First-principles data

compound  space group  case  method  remark  result
Na2H6SnS6  -  sheet  DFT-PBEsol  -  ionization potential 5.66 eV
In8Te3Se3S2  Pm  -  r2SCAN+D3(BJ)  doubtful: it includes the strain energy of another functional's geometry  formation energy -0.59 eV per atom
MoReS4  -  two-dimensional crystal  DFT-PBE  -  work function 4.46 eV
NbMnCoAl  F-43m  -  DFT-PBE  -  shear modulus (Hill average) 112.3 GPa; Young's modulus (Hill average) 284.7 GPa; elastic constant C11 352.8 GPa; elastic constant C12 129.0 GPa; elastic constant C44 112.6 GPa; Poisson's ratio (Hill average) 0.267